First-principles data

At the r2SCAN meta-GGA level, a (0001) slab of hexagonal Sc3Hf2Ge3 (scandium hafnium germanide) (P63/mcm, #193) (remark: on the Hf side of (0001), next to Hf) shows an energy barrier for dissociating gaseous CH4 on the surface (r²SCAN) of 0.05 eV, a dissociation barrier of adsorbed CH4 (r2SCAN) of 0.38 eV and a r2SCAN saddle-point energy for CH4 dissociation of 0.05 eV.